VRb4S4 in P4_2/nmc
functional: HSE06
theoretical band gap: 2.00 eV